According to vdW-DF-cx, monoclinic CsLiPtSe₃ (C2/m) has a magnetic moment per atom of 0.00 μB per atom.
At the HSE06 hybrid DFT level, Ba5Te3F4 (P4/mmm) shows a theoretical minimum direct band gap of 2.41 eV.